Simulation summary

rock-salt HfN [Fm-3m], (001) surface, 13.6 Å film by revPBE → density of states within about 0.2 eV of the Fermi level 0.259 states/eV per atom
PtSSe, neutral S_Se in a sheet, relative to the pure elements, supercell of 36 atoms by SevenNet-0 (machine-learned potential) → formation energy 0.05 eV
Sn3PtSe8 [No. 166] by PBEsol → formation energy -0.37 eV/atom
CaSb2, (010)-oriented slab, slab thickness of about 9 Å by PBEsol → work function 3.83 eV